| formula | space group | case | method | remark | result |
|---|---|---|---|---|---|
| C<sub>24</sub>H<sub>56</sub>BiI<sub>9</sub>N<sub>4</sub> | P-1, #2 | under uniaxial strain of +3% in the [010] direction, other dimensions fixed | r²SCAN | - | m<sub>e</sub>* 6.50 m_0 |
| Ba2YZrO6 | C2/m | +2.25% biaxial strain in the (010) plane | OFR2 | - | D(E) averaged from about 0.2 eV below to about 0.2 eV above E<sub>F</sub> 0.986 states/eV per atom |
| In2Al4As3Bi3 | P3m1 | on the lattice of In2Al4As3Sb3 | PET-OMAD-S+D3(BJ) (machine-learned potential) | - | G<sub>Hill</sub> 20.11 GPa; VRH-averaged elastic modulus E 54.58 GPa; C<sub>11</sub> 90.95 GPa; C<sub>12</sub> 50.53 GPa; C<sub>13</sub> 44.38 GPa; C<sub>33</sub> 113.8 GPa |
| WMo2S2Se4 | Cm | -2.4% biaxial strain in the (001) plane | HSE06+D3 | - | calculated VBM–CBM gap 1.49 eV |
| Zn<sub>2</sub>CuBa | Cmcm, #63 | (100)-plane biaxial strain: +3% | GGA-PBEsol | doubtful: the average over energy may be far from the value at the Fermi level itself, and can even change the other way | D(E) averaged from about 0.2 eV below to about 0.2 eV above E<sub>F</sub> 0.451 states/eV per atom |
| OsRuFe2P4 | Pm | - | HSE | - | net magnetic moment μ 0.16 μ_B/atom |
| Co<sub>4</sub>MnGe<sub>6</sub> | I-42m, #121 | - | SevenNet-l3i5 (machine-learned potential) | - | C<sub>44</sub> 43.65 GPa; Voigt-Reuss-Hill Poisson ratio ν<sub>VRH</sub> 0.339; longitudinal wave velocity of the polycrystalline aggregate 4.938 km s⁻¹; polycrystalline transverse sound velocity 2.437 km s⁻¹; Debye temperature derived from elastic moduli 332.4 K |
| AgLi<sub>2</sub>F<sub>3</sub> | P-3m1, #164 | P = 6 GPa | r²SCAN | - | cell volume per atom 9.3 Å³ per atom |
| Ga<sub>3</sub>LiAs<sub>2</sub>Se<sub>2</sub> | P-4m2, #115 | - | MACE-MPA-0 (machine-learned potential) | - | B<sub>0</sub> 44 GPa |
| Al<sub>2</sub>SSe<sub>2</sub> | P-3m1, #164 | - | rev-vdW-DF2 | - | heat of formation -0.91 eV per atom |
| Ag<sub>3</sub>Ru<sub>4</sub>W | I4/mmm, #139 | - | PET-OMat-S (machine-learned potential) | - | heat of formation 0.50 eV per atom |
| Ga<sub>3</sub>N<sub>2</sub>P | Cmc2<sub>1</sub>, #36 | - | mBJ | - | m<sub>e</sub>* 0.22 m_0 |
| Pb<sub>5</sub>STe<sub>4</sub> | R-3m, #166 | - | SevenNet-l3i5 (machine-learned potential) | - | heat of formation -0.43 eV per atom |
| Zn<sub>3</sub>MgSTe<sub>3</sub> | R3m, #160 | - | rMGGAC | - | reciprocal of the direction-averaged inverse hole effective mass 0.377 m_0 |
| PbIn<sub>6</sub>Sr<sub>2</sub> | P-3m1, #164 | - | DFT-LDA | - | D(E) averaged from about 0.2 eV below to about 0.2 eV above E<sub>F</sub> 0.474 states/eV per atom |
| OsW<sub>3</sub>S<sub>4</sub> | P-1, #2 | - | GGA-PBEsol | - | cell volume per atom 15.6 Å³ per atom |
| Ta3SiC | Cmcm | - | vdW-DF | - | cell volume per atom 14.7 Å³ per atom |
| In<sub>4</sub>AuAgLa<sub>2</sub> | Amm2, #38 | - | HSE | - | Debye temperature derived from elastic moduli 221.2 K |
| ZnPb<sub>5</sub>Se<sub>6</sub> | C2/m, #12 | ε_[001] = +2%, uniaxial | PET-OMAD-S (machine-learned potential) | - | E<sub>strained</sub> − E<sub>unstrained</sub> 1.384 meV atom⁻¹; tension-positive uniaxial stress 0.824 GPa |
| NiAs-type scandium monotelluride | P6<sub>3</sub>/mmc, #194 | (10-10)-plane biaxial strain: -0.5% | GGA-PBEsol | doubtful | mean magnitude of the group velocity on the Fermi surface 3.152 10⁵ m/s |
| CdAg<sub>2</sub>Cl<sub>4</sub> | C2/m, #12 | - | r²SCAN | - | heat of formation -0.91 eV per atom |
| SnCo<sub>4</sub>Mn<sub>3</sub> | P4/mmm, #123 | - | GGA-PBEsol | - | heat of formation 0.00 eV per atom |
| FeAsP | P2/m, #10 | - | GGA-PBEsol | - | calculated VBM–CBM gap 0.16 eV |
| Sn<sub>2</sub>Zn<sub>2</sub>SrBa | P-3m1, #164 | (0001)-plane biaxial strain: -0.8% | MACE-MPA-0 (machine-learned potential) | - | cell volume per atom 30.0 Å³ per atom |